formula & symmetry & theory & ΔHf [eV per atom] \\
\hline
tetragonal samarium technetium germanide (SmTc2Ge2) & I4/mmm, no. 139 & DFT-r2SCAN & -0.48 \\
rhombohedral Zn3AlSbTe3 & R3m, no. 160 & r2SCAN+rVV10 & -0.43 \\